Simulation summary

## YPd$_{3}$S$_{4}$ (space group Pm$\bar{3}$n)
r²SCAN results
ρ$_{calc}$: 6.00 g/cm^3
decomposition energy (negative if stable): 3 meV atom⁻¹
cohesive energy per atom: 4.58 eV per atom
DOS(E$_{F}$): 0.42 per eV per atom

## La3AlN (space group P63/mmc)
r²SCAN results
cell volume per atom: 26.6 Å³ per atom

## Cd2SnGeN4 (space group Pc), (010) surface
the study of adsorption in HSE06 (starting from r2SCAN+rVV10's structures) results
HSE06 adsorption energy of S: -0.43 eV

## Ga$_{4}$Al$_{2}$O$_{9}$ (space group C2/m)
HSE results
theoretical smallest direct band-gap energy E$_{g}$,dir: 4.65 eV
theoretical E$_{gap}$ with SO coupling: 4.62 eV
ρ$_{calc}$: 5.24 g/cm^3
decomposition energy (negative if stable): 4 meV atom⁻¹

## Pt$_{4}$Ge(111) slab (space group Cmmm)
r²SCAN results
workfunction: 5.18 eV

## Tl(IO3)(SeO4) (space group P1)
the RPA on formation and cohesion (on r2SCAN's orbitals) results
RPA atomization energy per atom: 2.86 eV per atom

## CoIr2 (space group P63/mmc), (0001) surface
DFT-LDA results
surface formation energy: 2.43 J m-2

## Y$_{2}$Ir$_{2}$Zn(100) slab (space group Immm)
r²SCAN results
remark: on (100), C next to Y, H to Ir and Y
CH$_{4}$ dissociation barrier starting from the gas-phase molecule at the r2SCAN level: 0.83 eV
dissociation barrier of adsorbed CH$_{4}$ (r2SCAN): 0.97 eV
E$_{TS}$(CH$_{4}$ dissociation, r²SCAN): 0.83 eV

## ScV$_{2}$O$_{4}$ (space group R3m)
r²SCAN results
formation energy from the elements: -2.94 eV per atom

## BaHfN$_{2}$ (space group Pna2$_{1}$)
DD-RSH-CAM with spin-orbit coupling results
offset of the lowest direct gap above the band gap calculated with DD-RSH-CAM: 0.00 eV

## Pt2PdSi (space group Pnma)
r²SCAN results
bulk modulus K: 207 GPa

## Ba$_{2}$Sb$_{7}$I(221) slab (space group P2$_{1}$3)
r²SCAN results
remark: perhaps lowered by a distortion
surface formation energy: 0.26 J m-2

## γ-TiAl (space group P4/mmm)
r²SCAN results
bulk modulus K: 115 GPa
measured: TiAl (γ, P4/mmm): bulk modulus = 111 GPa

## ThAgAsO (space group R-3m)
r²SCAN results
bulk modulus K: 106 GPa

## Y$_{2}$Hf$_{7}$N$_{10}$(001) slab (space group C2/m)
r²SCAN results
workfunction: 2.57 eV

## AlPO$_{4}$ (space group P$\bar{4}$2$_{1}$c)
r²SCAN results
formation energy from the elements: -2.83 eV per atom
measured: AlPO4 (α, berlinite): formation enthalpy = -2.995 eV/atom (298.15 K)

## Mg4Ni3Pt9 (space group Pm-3m)
BEEF-vdW results
remark: the magnetic order is undecided
magnetization M: 0.19 μB per atom

## Ag$_{5}$AuSc$_{2}$Sb$_{4}$S$_{12}$ (space group P$\bar{1}$)
r2SCAN+rVV10 results
cell volume per atom: 24.9 Å³ per atom

## HoRh2P2 (space group I4/mmm), temperature: 1600
PET-OMat, by classical dynamics results
mean CLTE, 300 K to 1600 K (MD, universal potential): 17.6 10⁻⁶/K

## Ba2PdGa (space group P21/m)
r²SCAN results
ρ$_{calc}$: 5.62 g/cm^3
decomposition energy (negative if stable): 27 meV atom⁻¹
cohesive energy per atom: 3.28 eV per atom
DOS(E$_{F}$): 0.84 per eV per atom

## Li$_{3}$HfSnN$_{3}$ (space group P3m1)
r2SCAN+rVV10 results
formation energy from the elements: -0.97 eV per atom

## PbMgI4 (space group P2/m)
HSE results
theoretical energy gap: 3.34 eV

## ordered Hf$_{0.5}$Ti$_{0.5}$F$_{3}$ (space group Fm$\bar{3}$m)
r²SCAN results
magnetization M: 0.00 μB per atom

## Rh$_{2}$PdGa$_{4}$(101) slab (space group P4/mmm)
r2SCAN+rVV10 results
surface formation energy: 1.36 J m-2